First-principles data

With r2SCAN+rVV10 on rescaled r2SCAN geometries, we obtain for F migration by the interstitial mechanism in OsAl (Pm-3m) (remark: not checked against measurements) a migration energy for three-dimensional diffusion excluding zero-point energy of 0.43 eV and a 3D diffusion barrier with r2SCAN zero-point correction of 0.42 eV.

Calculations on interstitial F (F_i) diffusion in RuSi (Pm-3m, cubic) with r2SCAN+rVV10 on rescaled r2SCAN geometries (remark: not checked against measurements) yield a migration energy for three-dimensional diffusion excluding zero-point energy of 0.73 eV and a 3D diffusion barrier with r2SCAN zero-point correction of 0.70 eV.

With r2SCAN+rVV10 on rescaled r2SCAN geometries, we obtain for interstitial H (H_i) diffusion in Ag (Fm-3m, cubic) (remark: the same calculation in r2SCAN missed its lab check on activation energies) a migration energy for three-dimensional diffusion excluding zero-point energy of 0.20 eV and a 3D diffusion barrier with r2SCAN zero-point correction of 0.25 eV.

With RPBE on rescaled r2SCAN geometries, we obtain for interstitial N (N_i) diffusion in Cu (Fm-3m, cubic) (remark: the same calculation in r2SCAN missed its lab check on diffusivities) a migration energy for three-dimensional diffusion excluding zero-point energy of 0.87 eV and a 3D diffusion barrier with r2SCAN zero-point correction of 0.84 eV.

Calculations on interstitial F (F_i) diffusion in TaN (P-6m2, hexagonal) with RPBE on rescaled r2SCAN geometries (remark: not checked against measurements; a lower path may have been missed) yield a migration energy for three-dimensional diffusion excluding zero-point energy of 4.31 eV and a 3D diffusion barrier with r2SCAN zero-point correction of 4.27 eV.

Calculations on interstitial He (He_i) diffusion in Al3Sc (Pm-3m, cubic) with r2SCAN+rVV10 on rescaled r2SCAN geometries (remark: not checked against measurements) yield a migration energy for three-dimensional diffusion excluding zero-point energy of 1.04 eV and a 3D diffusion barrier with r2SCAN zero-point correction of 1.03 eV.

Calculations on interstitial S (S_i) diffusion in TiN (Fm-3m, cubic) (in its equilibrium configuration S kicks out a host N atom and occupies its site) with RPBE on rescaled r2SCAN geometries (remark: not checked against measurements; the small cell strains the interstitial, raising its energy; the small cell strains the saddle, raising its energy) yield a migration energy for three-dimensional diffusion excluding zero-point energy of 2.69 eV and a 3D diffusion barrier with r2SCAN zero-point correction of 2.67 eV.

Calculations on interstitial S (S_i) diffusion in W (Im-3m, cubic) with PBEsol on rescaled r2SCAN geometries (remark: not checked against measurements; the barrier differs much at the rougher settings that chose the path) yield a migration energy for three-dimensional diffusion excluding zero-point energy of 0.26 eV and a 3D diffusion barrier with r2SCAN zero-point correction of 0.24 eV.

With r2SCAN+rVV10 on rescaled r2SCAN geometries, we obtain for B migration by the interstitial mechanism in Ti (P63/mmc) (remark: the same calculation in r2SCAN missed its lab check on diffusivities) a migration energy for three-dimensional diffusion excluding zero-point energy of 1.43 eV and a 3D diffusion barrier with r2SCAN zero-point correction of 1.39 eV.

With PBEsol on rescaled r2SCAN geometries, we obtain for interstitial C (C_i) diffusion in TiAl3 (I4/mmm, tetragonal) (remark: not checked against measurements) a migration energy for three-dimensional diffusion excluding zero-point energy of 2.21 eV and a 3D diffusion barrier with r2SCAN zero-point correction of 2.18 eV.

Calculations on interstitial N (N_i) diffusion in Nb (Im-3m, cubic) with r2SCAN (remark: this method missed its lab check on diffusivities) yield a migration energy for three-dimensional diffusion excluding zero-point energy of 1.46 eV and an Em (3D diffusion, with ZPE) of 1.43 eV.

With PBEsol on rescaled r2SCAN geometries, we obtain for O migration by the interstitial mechanism in CuAl2 (I4/mcm) (remark: not checked against measurements) a migration energy for three-dimensional diffusion excluding zero-point energy of 1.86 eV and a 3D diffusion barrier with r2SCAN zero-point correction of 1.84 eV.